transition-state theory on HSE06-D3(BJ)//r2SCAN+rVV10 predicts that the reaction O-H* + HfCp(NMe2)3 → O-Hf(C5H5)(NMe2)2* + HNMe2 (HfCp(NMe2)3 = (cyclopentadienyl)tris(dimethylamido)hafnium) at a full inhibitor layer of benzotriazole (bound by benzotriazole + OH* → C6H4N3* + H2O; 2.1 per nm²) on amorphous SiO2 with 4.1×10¹⁴ OH/cm² (1.45 nm² slab cell, gas phase at 10 Pa) (remark: not checked against measurements; from a constrained structure, not a true saddle; one patch of a glass that a learned potential made; the slab has a lower form; the top may be a constrained point on the way into the layer; with estimated vibrations) has a log10 of the net rate per site in s⁻¹, ignoring competing reactions (150 °C) of 3.0, a log10 of the net rate per site in s⁻¹, ignoring competing reactions (250 °C) of 1.8 and a log10 of the net rate per site in s⁻¹, ignoring competing reactions (350 °C) of 1.0.

transition-state theory on r2SCAN+rVV10 gives the reaction [C6H6N]* + HfCp(NMe2)3 → NMe2* + [C6H6N]Hf(C5H5)(NMe2)2 (HfCp(NMe2)3 = (cyclopentadienyl)tris(dimethylamido)hafnium) at a full inhibitor layer of aniline (bound by aniline + OH* → C6H6N* + H2O; 4.2 per nm²) on amorphous HfO2 with 6.7×10¹⁴ OH/cm² (1.19 nm² slab cell, gas phase at 10 Pa) (remark: not checked against measurements; from a constrained structure, not a true saddle; one patch of a glass that a learned potential made; the final products' energy is unknown; with estimated vibrations) a log10 of the net rate per site in s⁻¹, ignoring competing reactions (150 °C) of -40.6, a log10 of the net rate per site in s⁻¹, ignoring competing reactions (250 °C) of -34.2 and a log10 of the net rate per site in s⁻¹, ignoring competing reactions (350 °C) of -29.9.

transition-state theory on ωB97M-V//r2SCAN+rVV10 predicts that the reaction O-H* + SiH3Cl → O-SiH3* + HCl on amorphous Al2O3 with 7.2×10¹⁴ OH/cm² (1.11 nm² slab cell, gas phase at 10 Pa) (remark: r2SCAN+rVV10 missed its lab check on sticking probabilities; a higher saddle may lie on the way; includes a surface proton's move; one patch of a glass that a learned potential made; other bonds change too; the saddle may be that of another motion; the slab has a lower form) has a log10 of the net rate per site in s⁻¹, ignoring competing reactions (150 °C) of 3.6, a log10 of the net rate per site in s⁻¹, ignoring competing reactions (250 °C) of 2.9, a log10 of the net rate per site in s⁻¹, ignoring competing reactions (350 °C) of 2.4 and a log10 of the net rate per site in s⁻¹, ignoring competing reactions (450 °C) of 2.1.

transition-state theory on rev-vdW-DF2//r2SCAN+rVV10 gives the reaction [C2H3O2]* + TiCl4 → Cl* + [C2H3O2]TiCl3* at a full inhibitor layer of acetic acid (bound by AcOH → C2H3O2* + ½ H2; 7.6 per nm²), less one molecule per cell, on bare Ru(0001) (1.57 nm² cell, gas at 10 Pa) (remark: not checked against measurements; from a constrained structure, not a true saddle; the product can fall back, so it assumes a further step that takes 1 s; with estimated vibrations) a log10 of the net rate per site in s⁻¹, ignoring competing reactions (150 °C) of 0.1, a log10 of the net rate per site in s⁻¹, ignoring competing reactions (250 °C) of -0.5 and a log10 of the net rate per site in s⁻¹, ignoring competing reactions (350 °C) of -2.3.

transition-state theory on optB88-vdW//r2SCAN+rVV10 predicts that the reaction HfCl4 → HfCl3* + Cl* at a full inhibitor layer of bis(dimethylamino)dimethylsilane (bound by SiMe2(NMe2)2 → SiC6H17N2* + ½ H2; 1.2 per nm²) on bare platinum(111) (1.67 nm² slab cell, gas phase at 10 Pa) (remark: not checked against measurements; the product can fall back, so it assumes a further step that takes 1 s; with estimated vibrations) has a log10 of the net rate per site in s⁻¹, ignoring competing reactions (150 °C) of -3.0, a log10 of the net rate per site in s⁻¹, ignoring competing reactions (250 °C) of -2.2 and a log10 of the net rate per site in s⁻¹, ignoring competing reactions (350 °C) of -1.7.

transition-state theory on r2SCAN+rVV10 predicts that the reaction BuPO3H2 → PC4H10O3* + H* (BuPO3H2 = butylphosphonic acid) on AlN(0001) with 0.75 ML NH2 + 0.25 ML NH3 on the surface Al atoms (1.00 nm² slab cell, gas phase at 10 Pa) (remark: this method missed its lab check on sticking probabilities; no saddle was found; the polar slab has an unscreened field; the product can fall back, so it assumes a further step that takes 1 s) has a log10 of the net rate per site in s⁻¹, ignoring competing reactions (150 °C) of 1.9, a log10 of the net rate per site in s⁻¹, ignoring competing reactions (250 °C) of -1.5, a log10 of the net rate per site in s⁻¹, ignoring competing reactions (350 °C) of -3.8 and a log10 of the net rate per site in s⁻¹, ignoring competing reactions (450 °C) of -5.4.

transition-state theory on rev-vdW-DF2//r2SCAN+rVV10 gives the reaction SiCl4 → SiCl3* + Cl* (opening one of the surface's Si-Si bonds) on Si(100) (2×1) reconstructed surface with every dimer atom capped by one Cl (1.18 nm² slab cell, gas phase at 10 Pa) (remark: this method missed its lab check on sticking probabilities; the product can fall back, so it assumes a further step that takes 1 s) a log10 of the net rate per site in s⁻¹, ignoring competing reactions (150 °C) of -39.5, a log10 of the net rate per site in s⁻¹, ignoring competing reactions (250 °C) of -31.9, a log10 of the net rate per site in s⁻¹, ignoring competing reactions (350 °C) of -27.7 and a log10 of the net rate per site in s⁻¹, ignoring competing reactions (450 °C) of -25.6.

transition-state theory on HSE06-D3(BJ)//r2SCAN+rVV10 gives the reaction N-[C4H8O]* + HfCp(NMe2)3 → N-Hf(C5H5)(NMe2)2* + [C4H8O]NMe2* (HfCp(NMe2)3 = (cyclopentadienyl)tris(dimethylamido)hafnium) at a full inhibitor layer of butanal (bound by butanal → C4H8O*; 0.9 per nm²) on non-crystalline Si3N4 with 4.3 surface NH2 and 4.3 surface NH per square nanometer (1.16 nm² slab cell, gas phase at 10 Pa) (remark: not checked against measurements; a structure isn't fully relaxed; from a constrained structure, not a true saddle; its edge-sharing tetrahedra may be unusually reactive; one patch of a glass that a learned potential made; the final products' energy is unknown; the slab has a lower form; with estimated vibrations) a log10 of the net rate per site in s⁻¹, ignoring competing reactions (150 °C) of -60.6, a log10 of the net rate per site in s⁻¹, ignoring competing reactions (250 °C) of -49.8 and a log10 of the net rate per site in s⁻¹, ignoring competing reactions (350 °C) of -42.5.

transition-state theory on r2SCAN+rVV10 predicts that the reaction O-H* + HfCl4 → O-HfCl3* + HCl at a full inhibitor layer of aniline (bound by aniline + OH* → C6H6N* + H2O; 3.6 per nm²), less one molecule per cell, on native oxide of Co metal (wurtzite CoO(0001) model, 5.7 bridging OH groups per nm²) (1.40 nm² slab cell, gas phase at 10 Pa) (remark: not checked against measurements; from a constrained structure, not a true saddle; the true top may be higher; with estimated vibrations) has a log10 of the net rate per site in s⁻¹, ignoring competing reactions (150 °C) of 0.1, a log10 of the net rate per site in s⁻¹, ignoring competing reactions (250 °C) of 2.5 and a log10 of the net rate per site in s⁻¹, ignoring competing reactions (350 °C) of 3.9.

transition-state theory on rev-vdW-DF2//r2SCAN+rVV10 gives the reaction OH* + AcOH → OAc* + H2O (AcOH = acetic acid) on hydroxylated monoclinic ZrO2(-111), with 4.5 bridging OH per nm² (1.33 nm² cell, gas at 10 Pa) (remark: this method missed its lab check on sticking probabilities; an upper limit; includes a rearrangement of the surface; no saddle was found; the product isn't quite the equation's) a log10 of the net rate per site in s⁻¹, ignoring competing reactions (150 °C) of 4.5, a log10 of the net rate per site in s⁻¹, ignoring competing reactions (250 °C) of 4.5, a log10 of the net rate per site in s⁻¹, ignoring competing reactions (350 °C) of 4.4 and a log10 of the net rate per site in s⁻¹, ignoring competing reactions (450 °C) of 4.4.

transition-state theory on r2SCAN+rVV10 predicts that the reaction [C5H7O2]* + MoF6 → F* + [C5H7O2]MoF5* at a full inhibitor layer of acetylacetone (enol) (bound by Hacac → C5H7O2* + ½ H2; 3.4 per nm²) on pristine TiN(100) (1.78 nm² slab cell, gas phase at 10 Pa) (remark: not checked against measurements; each molecule is taken to wait as the bound ion; from a constrained structure, not a true saddle; its electronic state is in doubt; the adsorbed precursor is ionized, so this holds only at about one per cell; the final products' energy is unknown; with estimated vibrations) has a log10 of the net rate per site in s⁻¹, ignoring competing reactions (250 °C) of -16.0, a log10 of the net rate per site in s⁻¹, ignoring competing reactions (400 °C) of -9.8 and a log10 of the net rate per site in s⁻¹, ignoring competing reactions (550 °C) of -5.9.

transition-state theory on rev-vdW-DF2//r2SCAN+rVV10 predicts that the reaction [C5H14NSi]* + Ru(EtCp)2 → EtCp* + [C5H14NSi]Ru(EtCp)* (Ru(EtCp)2 = bis(ethylcyclopentadienyl)ruthenium) at a full inhibitor layer of (dimethylamino)trimethylsilane (bound by SiMe3(NMe2) → SiC5H14N* + ½ H2; 2.0 per nm²) on bare Co(0001) (1.47 nm² cell, gas at 10 Pa) (remark: not checked against measurements; a structure isn't fully relaxed; from a constrained structure, not a true saddle; the final products' energy is unknown; with estimated vibrations) has a log10 of the net rate per site in s⁻¹, ignoring competing reactions (150 °C) of -26.4, a log10 of the net rate per site in s⁻¹, ignoring competing reactions (250 °C) of -21.6 and a log10 of the net rate per site in s⁻¹, ignoring competing reactions (350 °C) of -18.3.